1. Sr$_2$N$_3$H in I4$_1$md: r²SCAN crystallographic density D$_x$ 4.11 g/cm³, E$_{hull}$ (compound itself excluded from the hull) 16 meV per atom, E$_{coh}$ per atom 4.10 eV/atom
2. Zn$_3$InAlN$_4$ in P6$_3$mc: r²SCAN crystallographic density D$_x$ 5.93 g/cm³, E$_{hull}$ (compound itself excluded from the hull) 101 meV per atom, E$_{coh}$ per atom 3.58 eV/atom